Calculated properties

When Ag substituting for Si in ThSi2-type YSi2 (I41/amd) (25% Ag) is calculated with r2SCAN, the lattice constant c is 14.28 Å, the mean distance from the doped site to its 3 nearest neighbours is 2.408 Å and the change in volume per atom is 3.550 %.
When a neutral In vacancy in rhombohedral InSnI3 (R-3, rhombohedral) (30-atom cell, from the pure elements) is calculated with PBEsol, the formation energy is 0.52 eV.
We ran HSE06 on the (001) facet of monoclinic TlZnCl3 (C2/m, monoclinic) (9.7 Å film) and found that its theoretical smallest direct gap is 5.306 eV.
We ran r2SCAN on orthorhombic Sc5PBi3As (Imm2, orthorhombic) and found that its density is 6.599 g/cm³, its mean distance to the nearest neighbour is 2.789 Å, its lattice constant a is 4.009 Å, its lattice constant b is 5.818 Å, its lattice constant c is 20.66 Å and its mean distance from Bi to its 6 nearest neighbours is 2.968 Å.
We ran r2SCAN-L on a Sb dopant on an In site in NaCl-type indium(II) telluride (3.7% Sb) (remark: doubtful: the k-mesh, or the interpolation on it, may be too coarse) and found that its density of states within about 0.4 eV of the Fermi level is 0.495 states/eV per atom.
When monoclinic Ga6N3P2As (Pm, monoclinic) is calculated with N12, the density of states within about 0.4 eV of the Fermi level is 0.032 states/eV per atom.
We ran PBEsol on a neutral As-on-In antisite (site 3 of 7) in In7PAs4Sb2 (R3m) (42-atom cell, from the pure elements) (remark: doubtful: it relaxed to a cell whose proportions differ from the given one's by over 8%) and found that its formation energy is 1.09 eV.
When a N dopant on an O site in rhombohedral CrSnO2 (R-3m, rhombohedral) (1 in 14) is calculated with HISS (remark: doubtful), the net spin moment of the cell is 20.93 μB.